SCAN+rVV10 run on LaRu2Ga3 [P6/mmm], Ge substituting for Ga, 1 in 18 (remark: doubtful: it includes the strain energy of another functional's geometry) finished: energy of substitution = 0.05 eV
PET-OMat-S (machine-learned potential) run on LaZnIn [P63mc], Ge substituting for In, 1 in 8 finished: energy of substitution = -0.38 eV
hybrid DFT (HSE06) run on hafnium germanide Hf3Ge2 [P4/mbm, tetragonal], substitutional Au impurity at the Ge site, sublattice concentration 1/12 (remark: doubtful: it includes the strain energy of another functional's geometry) finished: energy of substitution = 1.35 eV
hybrid DFT (HSE06) run on Ag2InBSe4 [I-4], Tl substituting for In, 1 in 4 finished: energy of substitution = 1.07 eV
hybrid DFT (HSE06) run on ferroelectric LiNbO3 [R3c, rhombohedral], substitutional Ag impurity at the Li site, sublattice concentration 1/8 (remark: doubtful: it includes the strain energy of another functional's geometry) finished: energy of substitution = 4.14 eV
DFT-PBEsol run on Sc4Sb3Se [Cmmm, orthorhombic], substitutional Sn impurity at the Sb site (site 1 of 2), sublattice concentration 1/12 finished: energy of substitution = 0.83 eV
MACE-MPA-0 (machine-learned potential) run on indium gallium aluminum nitride InGa3Al2N6 [P31m, trigonal], substitutional P impurity at the N site (next to 1 Al and 3 Ga), sublattice concentration 1/18 finished: energy of substitution = 2.18 eV
DFT-PBEsol run on lithium niobite (LiNbO2), substitutional Br impurity at the O site, sublattice concentration 1/16 finished: energy of substitution = 5.98 eV